Computed values

AuCuMn₂Zr₁₂ [Cmmm, no. 65] was studied in r2SCAN, where its avg. distance from Cu to its 14 NNs equals 3.109 Å.
Sc8Ir2CuAu3In2 [Pm] was studied in r2SCAN, where its avg. distance from Cu to its 14 NNs equals 3.097 Å and its avg. distance from Au to its 14 NNs equals 3.136 Å.